{"compound": "TaCr3Ag2S8", "space_group": "R-3m", "system": "↑↑↓ spin order", "method": "WC", "magnetization M [μ_B/atom]": 0.21}
{"compound": "Co8AgNiPt2", "space_group": "P2/m", "system": "-1% [010] uniaxial strain", "method": "HISS", "magnetization M [μ_B/atom]": 1.49}
{"compound": "Al3CuCo3Ir", "space_group": "P4mm", "method": "r2SCAN+rVV10", "magnetization M [μ_B/atom]": 0.54}
{"compound": "NiCo2Rh", "space_group": "Pmm2", "system": "biaxially strained by +0.75% in the (001) plane", "method": "PBEsol", "magnetization M [μ_B/atom]": 1.20}
{"compound": "Al4Ti5", "space_group": "P6_3/mcm", "system": "same cell size and shape as Zr5Al4", "method": "r2SCAN+D3(BJ)-ATM", "remark": "doubtful", "magnetization M [μ_B/atom]": 0.29}
{"compound": "Ga5Mn2Ti", "space_group": "I4/mmm", "method": "r2SCAN", "magnetization M [μ_B/atom]": 0.75}
{"compound": "Pt2Nb2VS10", "space_group": "P-3m1", "method": "HSE06+D3(BJ)", "magnetization M [μ_B/atom]": 0.07}
{"compound": "infinite-layer NiLaO2", "method": "PBEsol", "magnetization M [μ_B/atom]": 0.03}